reaction Rh(acac)(cod)* → Rh(CH3C(O)CHC(CH2)O)(cod)* + H* on Rh(211) precovered with 5.6 CH3 per nm², 1.78 nm² cell, acac: acetylacetonate, cod: 1,5-cyclooctadiene by optB88-vdW//rev-vdW-DF2 (remark: the same calculation in rev-vdW-DF2 missed its lab check on clean surfaces' barriers; the clean surface was searched harder than the layer; it binds differently on the clean surface) -> ΔΔE_TS (covered − clean, each vs. gas phase) 2.80 eV
HCOOH* dissociating to CHOH* + O* on Ru(0001) at 1.3 chd/nm², 1.59 nm² cell, chd: 1,3-cyclohexadiene by RPBE//rev-vdW-DF2 (remark: the search may have missed a lower arrangement of the layer; the clean surface's cell may differ in width) -> ΔΔE_TS (covered − clean, each vs. gas phase) 0.16 eV
elementary step chd* → cyclo[CH₂CHCHCHCHCH]* + H* on Mo(110) with coadsorbed (CH₃)₃CN at 2.9 per nm², 1.75 nm² cell, chd: 1,3-cyclohexadiene by rev-vdW-DF2 (remark: this method missed its lab check on clean surfaces' barriers; the clean surface's cell may differ in width) -> ΔΔE_TS (covered − clean, each vs. gas phase) 1.34 eV